{"formula": "GeSiN2O", "sg": "Cc, monoclinic", "xc": "HSE06@PBE", "calculated band gap [eV]": 5.18}
{"formula": "YInN2", "sg": "R-3m, rhombohedral", "case": "neutral N vacancy (VN), 28-site supercell", "xc": "DFT (r2SCAN)", "calculated widest gap in the density of states around E_F [eV]": 1.165, "calculated ε(lowest unoccupied) − ε(highest occupied) [eV]": 0.000}
{"formula": "Pb2AlNbO6", "sg": "P4/mmm, tetragonal", "case": "F substitutional on O (FO) (next to 2 Al), 16.7% F doping", "xc": "DFT (PBE)", "calculated widest gap in the density of states around E_F [eV]": 1.851, "calculated ε(lowest unoccupied) − ε(highest occupied) [eV]": 0.000}
{"formula": "(110) MnP-type NiSi surface", "case": "8.4 Å thick", "xc": "vdW-DF2", "remark": "doubtful: it includes the strain energy of another functional's geometry", "surface energy [J m⁻²]": 1.72}
{"formula": "cubic Laves phase HfZn2", "case": "neutral Zn on the Hf site (ZnHf), supercell size: 24 atoms, chemical potential limit: Zn-rich", "xc": "PET-OMAD-S (machine-learned potential)", "defect formation energy [eV]": -0.10}
{"formula": "GeSn3O8", "sg": "Immm, orthorhombic", "case": "N substitutional on O (NO) (site 3 of 3), 1-in-16 replacement", "xc": "PBE+D3", "remark": "doubtful: it includes the strain energy of another functional's geometry", "energy of substitution [eV]": 4.15}
{"formula": "WC-type VN", "sg": "P-6m2, hexagonal", "xc": "DFT-LDA", "mean carrier speed at the Fermi energy [10⁵ m/s]": 2.576}
{"formula": "NiO", "sg": "R-3m, rhombohedral", "case": "neutral Ni vacancy (VNi), supercell size: 28 atoms, chemical potential limit: O-rich", "xc": "DFT (PBEsol)", "defect formation energy [eV]": -1.45}
{"formula": "SnSi2Ge3", "sg": "Imm2", "case": "(010) surface, 12.1 Å film, hydrogen-capped", "xc": "DFT (PBE)", "remark": "doubtful: it includes the strain energy of another functional's geometry", "surface energy referenced to the bulk and molecular H2 [J m⁻²]": 0.243}
{"formula": "W2S3Se", "sg": "Cm", "case": "sheet, 1 layer", "xc": "PBE+D3(BJ)", "remark": "doubtful", "electron effective mass m* [mₑ]": 0.41}
{"formula": "(10-10) wurtzite ZnS surface", "case": "10.0 Å thick", "xc": "DFT (r2SCAN)", "remark": "doubtful: it includes the strain energy of another functional's geometry", "surface energy [J m⁻²]": 0.49}
{"formula": "Ni3ZnPt2", "sg": "C2/m", "xc": "PET-OMat-S (machine-learned potential)", "atomic volume [Å³ per atom]": 12.9}
{"formula": "Ge3Si3N8", "sg": "R3", "case": "Al substituting for Si, 1 in 6", "xc": "DFT (PBEsol)", "remark": "doubtful", "net spin magnetic moment per cell [μ_B]": 0.058, "largest on-site spin moment [μ_B]": 0.047}
{"formula": "Heusler Co2MnGa", "case": "neutral Ga on the Co site (GaCo), 32-site supercell", "xc": "DFT (PBEsol)", "density of states within about 0.4 eV of the Fermi energy [states/eV per atom]": 0.679, "spin polarization ratio near the Fermi energy [%]": 45.04, "largest on-site spin moment [μ_B]": 2.607}
{"formula": "In2PSb", "sg": "Cm, monoclinic", "xc": "PBE+D3(BJ)", "remark": "doubtful: it includes the strain energy of another functional's geometry", "formation enthalpy [eV per atom]": -0.09}
{"formula": "CoWP", "sg": "Pnma", "case": "(001) surface, 6.7 Å film", "xc": "DFT (PBE)", "mean nearest-neighbour distance [Å]": 2.252, "film thickness (nucleus to nucleus) [Å]": 5.535, "minimum interatomic distance [Å]": 2.153}